When PtMoNb₂ in P4/mmm is calculated with PBEsol, the density of states N(E) averaged over approximately EF ± 0.2 eV is 0.901 states/eV per atom and the mean carrier speed at the Fermi energy is 3.908 10⁵ m/s.
When Cu₅Ta in P4/mmm is calculated with r2SCAN, the density of states N(E) averaged over approximately EF ± 0.2 eV is 0.479 states/eV per atom.
When Sc₄PSeS₂ in P2/m (under biaxial strain of +2% in the (100) plane, other dimensions fixed) is calculated with PBEsol, the density of states N(E) averaged over approximately EF ± 0.2 eV is 0.447 states/eV per atom, the ΔE vs. the undeformed cell is 9.436 meV atom⁻¹ and the average in-plane stress (σxx + σyy)/2 (tensile > 0) is 4.175 GPa.
We ran r2SCAN on Sc2Ru3Co in R-3m (+2% uniaxial strain along [0001]) and found that its density of states N(E) averaged over approximately EF ± 0.2 eV is 0.694 states/eV per atom, its spin polarization near the Fermi level is -25.48 %, its maximum spin magnetic moment on a single atom is 1.474 μB, its local orbital moment on the most magnetic species is 0.086 μB, its ΔE vs. the undeformed cell is 4.415 meV atom⁻¹ and its uniaxial tensile stress (negative in compression) is 4.565 GPa.
We ran vdW-DF3-opt1 on Ga₅AlCu₂La₂ in Amm2 (+2.4% uniaxial strain parallel to [001]) and found that its density of states N(E) averaged over approximately EF ± 0.2 eV is 0.344 states/eV per atom.
We ran revTPSS on Fe3Ir in P63/mmc (+3% biaxial strain in the (0001) plane, other dimensions held) and found that its density of states N(E) averaged over approximately EF ± 0.2 eV is 1.357 states/eV per atom.
We ran LDA (VWN) on SnAuCo₂ in P4/mmm (+1% (100) biaxial strain) and found that its density of states N(E) averaged over approximately EF ± 0.2 eV is 0.935 states/eV per atom, its mean carrier speed at the Fermi energy is 1.826 10⁵ m/s, its spin polarization near the Fermi level is -67.56 % and its maximum spin magnetic moment on a single atom is 0.638 μB.
We ran PBEsol on AlPt₂Mg in P4/mmm and found that its density of states N(E) averaged over approximately EF ± 0.2 eV is 0.280 states/eV per atom, its mean carrier speed at the Fermi energy is 7.453 10⁵ m/s, its G_Hill is 68.69 GPa, its VRH-averaged elastic modulus E is 180.3 GPa, its elastic stiffness c11 is 251.0 GPa and its elastic stiffness c12 is 96.74 GPa.